DFT results

## junction between InGaAs (68.75% In) and In0.1875Al0.8125As0.9375Sb0.0625, strained to In0.75Al0.25As (001)
HSE06 with spin–orbit coupling results
CBO (second layer relative to the first layer): 0.935 eV
VBO (first layer relative to the second layer): 0.172 eV
calculated Eg(first layer): 0.405 eV
calculated Eg(second layer): 1.51 eV

## zirconium trialuminide (001) [I4/mmm] on zinc sulfide (110) [F-43m]
r2SCAN+rVV10 results
remark: this method failed a lab check: work of separation
separation work: 1.28 J/m2

## titanium digermanide (001) [Fddd] on germanium telluride (11-20) [R3m]
r2SCAN+rVV10 results
remark: this method failed a lab check: work of separation
separation work: 1.20 J/m2

## Zr6Ni20P13 (P-6)
r2SCAN results
calculated energy gap: 0.00 eV

## Pd5B2(100) [C2/c] on potassium telluride (111) [Fm-3m]
r2SCAN+rVV10 results
remark: this method failed a lab check: work of separation
separation work: 0.954 J/m2

## indium(001) [I4/mmm]/lutetium oxide (100) [Ia-3] interface
r2SCAN+rVV10 with HSE06 band edges results
remark: this method failed a lab check: a barrier's change between two metals on one substrate
Schottky barrier height for electrons: 1.65 eV
Schottky barrier height for holes: 4.06 eV

## molybdenum disulfide (0001) [P63/mmc] grown on aluminum niobate (001) [C2/m]
r2SCAN+rVV10 with HSE06 band edges results
VBO (film relative to the substrate): 2.56 eV
CBO (film relative to the substrate): -1.11 eV

## cadmium(0001) coating on hafnium oxide (101) (tetragonal zirconia type)
r2SCAN+rVV10 results
remark: this method failed a lab check: a work of adhesion's change between two substrates
ideal work of separation (W_sep): 0.490 J/m2
work of adhesion (capped at twice the metal surface energy): 0.491 J/m2